Within LDA (VWN), a sheet of Ce2TeI2 (bilayer, parallel stacking, I over Te) is found to have a density of electronic states g(E) within roughly 0.2 eV on either side of the Fermi level of 3.394 states/eV per atom, a spin polarisation near the Fermi level of 83.06 % and a maximum local spin moment of 1.009 μB.